DFT results

formula  space group  theory  remark  result
Ca4Al6O12Te  I-43m  DFT (r2SCAN)  signs depend on the cell's orientation  piezoelectric stress coefficient (e14) 0.55 C/m²
ordered MgTe0.2Se0.8  I-4m2  r2SCAN+rVV10 and r2SCAN  signs depend on the cell's orientation  piezoelectric stress coefficient (e15) -0.22 C/m²; piezoelectric stress coefficient (e31) -0.23 C/m²
Sr4CoMn2O9  P1  r2SCAN+U and HSE06  signs depend on the cell's orientation  piezoelectric stress coefficient (e21) -0.01 C/m²; piezoelectric stress coefficient (e22) 0.25 C/m²; piezoelectric stress coefficient (e23) -0.23 C/m²; piezoelectric stress coefficient (e24) -0.14 C/m²; piezoelectric stress coefficient (e25) -0.24 C/m²; piezoelectric stress coefficient (e26) 0.09 C/m²
In5As3S3  Pmm2  r2SCAN+rVV10 and r2SCAN  signs depend on the cell's orientation  piezoelectric stress coefficient (e15) -0.22 C/m²; piezoelectric stress coefficient (e24) -0.27 C/m²; piezoelectric stress coefficient (e31) 0.05 C/m²; piezoelectric stress coefficient (e32) -0.04 C/m²; piezoelectric stress coefficient (e33) 0.02 C/m²
MgRh2SnO6  R3  DFT (r2SCAN)  signs depend on the cell's orientation  piezoelectric stress coefficient (e11) -0.02 C/m²; piezoelectric stress coefficient (e14) -0.01 C/m²; piezoelectric stress coefficient (e15) -0.36 C/m²; piezoelectric stress coefficient (e22) -0.28 C/m²; piezoelectric stress coefficient (e31) -0.28 C/m²; piezoelectric stress coefficient (e33) 0.39 C/m²
Ga7AlSb8  F-43m  r2SCAN+rVV10 and r2SCAN  signs depend on the cell's orientation  piezoelectric stress coefficient (e14) 0.20 C/m²
Cu3NbTe2S2  Cmm2  DFT (r2SCAN)  signs depend on the cell's orientation  piezoelectric stress coefficient (e15) 0.10 C/m²; piezoelectric stress coefficient (e24) -0.16 C/m²; piezoelectric stress coefficient (e31) -0.03 C/m²; piezoelectric stress coefficient (e32) -0.17 C/m²; piezoelectric stress coefficient (e33) -0.02 C/m²
aluminum orthoarsenate (AlAsO4)  I-4  DFT (r2SCAN)  signs depend on the cell's orientation  piezoelectric stress coefficient (e14) 0.06 C/m²; piezoelectric stress coefficient (e15) -0.08 C/m²; piezoelectric stress coefficient (e31) -0.15 C/m²; piezoelectric stress coefficient (e36) 0.26 C/m²
Ba2ScAlTe5  Cmc21  r2SCAN+rVV10 and r2SCAN  signs depend on the cell's orientation  piezoelectric stress coefficient (e15) 0.06 C/m²; piezoelectric stress coefficient (e24) -0.02 C/m²; piezoelectric stress coefficient (e31) 0.03 C/m²; piezoelectric stress coefficient (e32) 0.36 C/m²; piezoelectric stress coefficient (e33) -0.14 C/m²
ε-gallium monotelluride  P-6m2  r2SCAN+rVV10 and r2SCAN  signs depend on the cell's orientation  piezoelectric stress coefficient (e22) 0.11 C/m²
C-type ferric metaphosphate  -  r2SCAN+U and HSE06  signs depend on the cell's orientation  piezoelectric stress coefficient (e31) -0.01 C/m²; piezoelectric stress coefficient (e32) 0.03 C/m²; piezoelectric stress coefficient (e33) -0.02 C/m²; piezoelectric stress coefficient (e35) -0.02 C/m²
Rb2O2H2SeCl4  Cmc21  DFT (r2SCAN)  signs depend on the cell's orientation  piezoelectric stress coefficient (e15) 0.18 C/m²; piezoelectric stress coefficient (e24) 0.06 C/m²; piezoelectric stress coefficient (e31) 0.03 C/m²; piezoelectric stress coefficient (e32) 0.01 C/m²; piezoelectric stress coefficient (e33) 0.13 C/m²
Ag2BeGeS4  I-4  DFT (r2SCAN)  signs depend on the cell's orientation  piezoelectric stress coefficient (e14) 0.33 C/m²; piezoelectric stress coefficient (e15) -0.02 C/m²; piezoelectric stress coefficient (e31) 0.03 C/m²; piezoelectric stress coefficient (e36) 0.05 C/m²
B4CO4  I-4  DFT (r2SCAN)  signs depend on the cell's orientation  piezoelectric stress coefficient (e14) 0.45 C/m²; piezoelectric stress coefficient (e15) -0.57 C/m²; piezoelectric stress coefficient (e31) -0.44 C/m²; piezoelectric stress coefficient (e36) 0.52 C/m²
CaY4S7  Cm  DFT (r2SCAN)  signs depend on the cell's orientation  piezoelectric stress coefficient (e11) -0.28 C/m²; piezoelectric stress coefficient (e12) 0.04 C/m²; piezoelectric stress coefficient (e13) -0.13 C/m²; piezoelectric stress coefficient (e15) -0.65 C/m²; piezoelectric stress coefficient (e24) -0.02 C/m²; piezoelectric stress coefficient (e26) 0.01 C/m²
Ti5O9  P1  r2SCAN+U and HSE06  signs depend on the cell's orientation  piezoelectric stress coefficient (e11) -0.12 C/m²; piezoelectric stress coefficient (e12) -0.61 C/m²; piezoelectric stress coefficient (e13) 0.37 C/m²; piezoelectric stress coefficient (e14) -0.06 C/m²; piezoelectric stress coefficient (e15) -0.72 C/m²; piezoelectric stress coefficient (e16) -0.75 C/m²